GaAl2N3, (010) film, about 14 Å thick ({110} on the underlying cubic axes), with Sc for the outermost Al by GGA-PBEsol => ionization potential (IP) 4.33 eV
ZnSe (Pmmn) by HSE => computed VBM–CBM gap 2.31 eV [expt.: ZnSe (F-43m): band gap = 2.69 eV (direct)]
Lu2Si2O7 (C2/m), Mn substituting for Lu, 1 in 6 by GAM => cell spin magnetic moment 4 Bohr magnetons, highest spin moment of any atom 3.863 Bohr magnetons
CuLaO3 (R-3c), Pb substitutional on Cu, 1 out of 8 by WC (remark: doubtful: it includes the strain energy of another functional's geometry) => energy of substitution 0.83 eV
Ga4PAs2Sb (Pm), Ge substitutional on As (site 1 of 2), 1 out of 8 by GGA-PBEsol (remark: doubtful) => energy of substitution 0.83 eV
Mg2Al3InTe8 (Pm) by PET-OMAD-S (machine-learned potential) => cell volume per atom 32.3 Å^3/atom
In4As3Sb (I-42m), P substitutional on As (site 2 of 2), 1 out of 12 by HSE => computed largest energy gap near the Fermi level 0.293 eV, computed energy separation between the highest filled and lowest empty states 0.293 eV
Sn2ZrSc3 (P-4m2), Hf substitutional on Zr, 1 out of 4 by GGA-PBEsol => energy of substitution 0.26 eV